Calculated properties

- reaction Mo(EtCp)2* → Mo(cyclo[C(CHCH3)CHCHCHCH])(EtCp)* + H* on Mo(110): optB88-vdW//rev-vdW-DF2 (remark: this method puts whole depositions too far uphill) reaction energy E_rxn, non-interacting separate adsorbates -0.51 eV
- NiAl(110) with 4.3 Cl per nm² on its terrace, etch step *NiCl + *Cl → NiCl2(g) (the Ni is an adatom, and takes Cl from the terrace), 0.92 nm² cell: RPBE//r2SCAN+rVV10 (remark: not checked against measurements; its electronic state is in doubt; the open-shell product is less sure) maximum energy climb along the path through desorption, from any state to a later one 1.72 eV
- polar orthorhombic ZrO2 with both Si substitution (3.12% of cation sites) and uncompensated O-site vacancies (3.12% of O sites), zero stress, one Zr31SiO62 special quasirandom structure (SQS): LDA (remark: not checked against measurements) cell length a 5.208 Å, lattice constant b 5.001 Å, unit-cell dimension along the c axis 4.991 Å
- one Al atom on free-standing graphene with a single C vacancy: RPBE on r2SCAN+rVV10 geometries (remark: not checked against measurements; leaving the opening costs more) through-sheet diffusion barrier from where the atom lands 1.74 eV
- self-trapped holes (a peroxide at charge +2) in amorphous In-Ga-Zn oxide (In:Ga:Zn = 1:1:2), Fermi level at the conduction band minimum, against the perfect film: HSE06 (relaxed in HSE06) (remark: a learned potential made the glass; not checked against measurements, and a related check on crystals missed) standard deviation over sites at the top of the valence band of the formation energy (charge +2) 0.20 eV, standard deviation over sites at the top of the valence band of the formation energy (charge +1) 0.26 eV
- rhombohedral indium gallium zinc oxide (R3m), Ir_Zn: r2SCAN nearest-neighbour distance dNN of Ir (neighbour: O), charge +3 1.86 Å, off-center displacement of Ir (charge state +3) 0.18 Å, nearest-neighbour distance dNN of Ir (neighbour: O), charge +2 1.94 Å, off-center displacement of Ir (charge state +2) 0.23 Å, nearest-neighbour distance dNN of Ir (neighbour: O), charge +1 2.03 Å, off-center displacement of Ir (charge state +1) 0.21 Å
- P21/c monoclinic phase of ZrO2 with Sr dopants on 6.25% of cation sites and Mo co-dopants on 6.25%, zero stress, one Zr28Sr2Mo2O64 special quasirandom structure (SQS): r2SCAN (remark: not checked against measurements) shortest edge length of the pseudo-cubic unit cell 5.187 Å, intermediate pseudocubic lattice constant 5.199 Å, pseudocubic long-axis length 5.427 Å
- one ruthenium atom on free-standing monolayer 1H-WS2 with a vacancy of one tungsten and three of its sulfur neighbours (cut from the upper face), at its adsorption site for approach from above: r2SCAN+rVV10 Bader effective charge of Ru, positive for electron loss 0.16 e, μ_Ru (Hirshfeld) 0.43 μ_B, total spin magnetic moment 2 μ_B, r_min(Ru–S) 2.29 Å, r_min(Ru–W) 2.84 Å
- substrate-free Hf0.5Zr0.5O2 film with a thickness of 12 cation layers, cut parallel to the (011) plane of the polar Pca21 crystal, bulk P ∥ c, alternating Hf/Zr planes, unpassivated, faces labeled by P as cut: r2SCAN+rVV10 (remark: not checked against measurements) parent-crystal ΔE vs. bulk monoclinic (P21/c) 38.7 meV per cation
- amorphous In-Ga-Zn oxide (In:Ga:Zn = 1:1:4), Zn atom (with a share of the trapped electrons; neighbours O at 1.99, 1.99 and 2.17 Å; nearest metal Ga at 2.51 Å; 1.54 Å from the defect) at an O vacancy (charge 0; the missing O was bonded to 1 Ga and 2 Zn; nearest metals Zn at 1.5 Å, Ga at 1.6 Å, Zn at 1.8 Å, Zn at 3.4 Å and In at 3.6 Å): r2SCAN ΔSCF (remark: not checked against measurements; a learned potential made the glass) ΔEB(Zn 2p) with respect to the pristine-film Zn average 0.17 eV
- tetragonal BeTa2 (I4/mcm), at the r2SCAN equilibrium geometry: LAK average carrier speed at the Fermi level 4.51 ×10⁵ m/s
- amorphous HfO2 with 6.7 OH per nm², reaction Hacac → acac* + H* (by O-H scission; Hacac = acetylacetone (enol)), 1.19 nm² cell, gas at 10 Pa: transition-state theory on ωB97M-V//r2SCAN+rVV10 (remark: r2SCAN+rVV10 missed its lab check on sticking probabilities; one patch of a glass that a learned potential made; with estimated vibrations) log10 of the first-order rate constant for reaction of the adsorbed species, in s⁻¹, at 250 °C 10.1
- the gas-phase dissociative ionization e⁻ + Ti(NH2)2(NMe2) → Ti(NH2)(NMe2) + NH2⁺ + 2 e⁻: ωB97M-V//ωB97X-D3(BJ) (remark: not checked against measurements; a structure keeps a stray imaginary mode) thermochemical threshold at 0 K 15.21 eV
- Si3Ge (P-4m2) doped with indium to 1.9×10²⁰ cm⁻³ (1.56% of the germanium sites), ordered alloy, periodically repeated neutral dopants, lattice constants fixed at the undoped r2SCAN values, no SOC: LAK on r2SCAN geometries (remark: the same calculation in HSE06 missed its lab check) c-axis optical effective mass of the pure host with the Fermi level rigidly shifted to give the same hole density 0.326 m0, optical mass m*_opt normal to c (undoped host, rigid bands, same hole concentration) 0.330 m0
- α-AlF3(01-12) with one added AlF3 unit, ligand transfer F* + HCOOH → HCOO* + HF, which hands HCOO to the added Al atom (originally bonded to 5 F), 1.92 nm² cell: RPBE//r2SCAN+rVV10 (remark: not checked against measurements) E_ads before reaction (negative = bound) -1.15 eV, energy of the adsorbed product state with respect to the separated reactants -0.22 eV, reaction energy ΔE = E(separated products) − E(separated reactants), lowest-energy surface structure found 0.13 eV
- aqueous Si–N bond cleavage by HF and H3O⁺ at a Si(OH)-NH corner site of the Si4(NH)6 cage model of silicon nitride (other corners H-terminated), explicit solvation by 3 extra waters, 1 molar etchant in preassociated form, direct channel, not via an adduct: r2SCAN-D4/SMD//B3LYP-D4 (remark: this method missed its lab check) Gibbs free energy of the reactant complex relative to the separated reactants at 25 °C -32.1 kJ/mol, relative free energy of the TS (Si-F formation and Si-N cleavage, separated reactants = 0, 25 °C) -16.9 kJ/mol, G_rel of the product complex (25 °C, reference: infinitely separated reactants) -155.3 kJ/mol
- fragmentation of surface-bound Mo((CH3)3CNH)(NH) into Mo(NH) and (CH3)3CNH adsorbates on Mo/N-terminated beta-Mo2N(001): RPBE//rev-vdW-DF2 (remark: this method puts whole depositions too far uphill; the program warned about an electronic state) reaction energy E_rxn, non-interacting separate adsorbates 1.20 eV
- zinc-blende GaAs (F-43m), O on As's site next to a vacancy of Ga, charge 0, spin 1, about Cs symmetry, nucleus: As with 4 Ga at 2.45 to 2.48 Å, 4.11 Å from the atom with the most spin, mean of 2 alike: PBEsol on HSE06 geometries (remark: the isotropic part lacks core polarization; in a test radical the isotropic part was over 25% off the all-electron value) ⁷⁵As isotropic hyperfine coupling constant a_iso 7.20 MHz, ⁷⁵As dipolar hyperfine coupling A_dip (A∥ = A_iso + 2A_dip) 7.72 MHz
- dissociative ionization of gaseous RhCl2 into RhCl + Cl⁺ + 2 e⁻ by electron impact: PBE0-D3(BJ)//ωB97X-D3(BJ) (remark: not checked against measurements) thermochemical threshold at 0 K 16.20 eV
- (0001)-oriented alpha-quartz SiO2 substrate with 9.7 geminal surface hydroxyls per nm², ordered monolayer of the aminosilane C16H34F3NSi (O-H* + R-SiMe2(NMe2) → O-SiMe2R* + HNMe2, R = 12,12,12-trifluorododecyl), grafting density 2.44 molecules/nm², 2 per simulation cell: BEEF-vdW on rev-vdW-DF2 geometries (remark: this kind of calculation missed its lab check; such changes were mostly too negative) work function change upon coating (vacuum level shift, no band bending) 0.04 eV
- gas-phase insertion Pt(CH3)3Cp + SiH2 → Pt(SiH2CH3)(CH3)2Cp: ωB97M-V//ωB97X-D3(BJ) (remark: this method missed its lab check on transition metals' reaction enthalpies) enthalpy change from reactants to products at 298 K -349.1 kJ/mol, ΔGr at 1 bar and 100 °C -283.7 kJ/mol, ΔGr at 1 bar and 200 °C -266.2 kJ/mol, ΔGr at 1 bar and 300 °C -248.7 kJ/mol, ΔGr at 1 bar and 400 °C -231.4 kJ/mol
- CH3CH2CHCH2* on Rh(111): RPBE//rev-vdW-DF2 (remark: the same calculation in rev-vdW-DF2 missed its lab check) binding energy to the surface (negative if bound) -0.07 eV, E_f (vs. CH4(g), H2(g)) 3.75 eV
- the reaction RuCl3* → RuCl2* + Cl* on Ru(0001): RPBE//rev-vdW-DF2 (remark: this method puts whole depositions too far uphill) reaction energy E_rxn, non-interacting separate adsorbates -0.96 eV
- IrAl(001)/KNbO3(001)/IrAl(001) capacitor (P4mm film, Ir-terminated electrodes) under short-circuit boundary conditions, 17 cation layers, NbO2-terminated, CsCl-type IrAl strained to match the film, abrupt interfaces, single domain, layers numbered from the interface the polarization points away from: r2SCAN+rVV10 (remark: not checked against measurements; the electrode is strained by up to 6.1%) LDOS at EF (cation plane 1) 0.31 per eV per cation, LDOS at EF (cation plane 2) 0.0042 per eV per cation, LDOS at EF (cation plane 3) 0.026 per eV per cation, LDOS at EF (cation plane 4) 0.00048 per eV per cation, LDOS at EF (cation plane 5) 0.0052 per eV per cation, LDOS at EF (cation plane 6) 0.00013 per eV per cation
- gas-phase reaction SiHCl3 → SiCl3 + H: PBE0-D3(BJ) (remark: not checked against measurements) molar enthalpy of reaction at 298 K 363.9 kJ/mol, ΔrS(298 K, 1 bar) 120 J/(mol K)
- twin boundary in MoP (WC-type, twin plane (11-26)): r2SCAN (remark: not checked against measurements) GBE 1.972 J/m², area-normalised excess volume 0.39 Å
- 4H-silicon carbide, Cu_Si, 2b site, CN = 4 (C), d_avg = 1.89 Å: r2SCAN with HSE06 band edges (remark: less sure for a partly filled d or f shell; the host's gap may be too narrow; this method missed its lab check) transition level ε(0/-) measured from the VBM 1.52 eV, transition level ε(0/-) measured down from the CBM 1.62 eV, transition level ε(-/2-) measured from the VBM 2.10 eV, transition level ε(-/2-) measured down from the CBM 1.03 eV
- amorphous indium gallium zinc oxide with an atomic ratio of In:Ga:Zn = 4:2:3, O atom (bonded to 1 In, 2 Ga and 1 Zn; 2.77 Å from the defect) at interstitial H (charge +1; as a hydroxyl; nearest metals In at 2.7 Å, Ga at 2.7 Å, In at 2.8 Å, In at 2.8 Å and Ga at 3.2 Å): LAK on r2SCAN geometries (remark: such values missed their lab check; a learned potential made the glass) ¹⁷O C_Q 3.40 MHz
- non-crystalline TiO2 with 4.1 surface OH groups per square nanometer, inhibitor layer of acetylacetone (enol) (bound by Hacac + OH* → C5H7O2* + H2O), surface cell area 1.46 nm²: HSE06-D3(BJ)//r2SCAN+rVV10 (remark: r2SCAN+rVV10 missed its lab check on layers' densities and losses; one patch of a glass that a learned potential made; sensitive to the site) incremental reaction energy per molecule from 0 to 0.7 molecules per nm² -1.08 eV, incremental reaction energy per molecule from 0.7 to 1.4 molecules per nm² -0.62 eV, incremental reaction energy per molecule from 1.4 to 2 molecules per nm² -0.16 eV, incremental reaction energy per molecule from 2 to 2.7 molecules per nm² 0.18 eV
- dissociation of an isolated AsS2 molecule into AsS and S⁻ upon capture of a free electron: PBE0-D3(BJ)//ωB97X-D3(BJ) (remark: not checked against measurements) thermochemical threshold at 0 K 0.69 eV
- clean TiN(100), reaction Ru(dmbd)(CO)3 → Ru(CO)3* + dmbd* (Ru(dmbd)(CO)3 = tricarbonyl(2,3-dimethylbutadiene)ruthenium) at a full inhibitor layer of butanethiol (bound by BuSH → C4H9S* + ½ H2; 5.6 per nm²), surface cell area 1.78 nm²: rev-vdW-DF2//r2SCAN+rVV10 (remark: not checked against measurements; from a constrained structure, not a true saddle; the inhibitors move aside, over an unknown barrier; the reference layer relaxed to a lower form) ETS relative to the separated reactants 6.36 eV, transition-state energy difference between the inhibited and uninhibited surfaces (inhibited − uninhibited, each at its best site) 6.85 eV
- clean Ru(0001) vs. amorphous SiO2 with 4.1 OH/nm², initial uptake of (2,4-dimethylpentadienyl)(ethylcyclopentadienyl)ruthenium after the inhibitor butylphosphonic acid (100 Pa; a full layer wherever it stays), gas-phase precursor at a pressure of 10 Pa: transition-state theory on optB88-vdW//r2SCAN+rVV10 (no better than guessing on published processes) (remark: r2SCAN+rVV10 missed its lab check on sticking probabilities; first steps on ideal surfaces, not a film's selectivity; one patch of a glass that a learned potential made; the slab has a lower form; this approach missed its lab check on selectivity; uptake on Ru(0001) may be too low; uptake on SiO2 is rough) log10 of the uptake selectivity for Ru(0001) over SiO2 (ratio of rates) at 150 °C -68.6, log10 of the uptake selectivity for Ru(0001) over SiO2 (ratio of rates) at 250 °C -54.7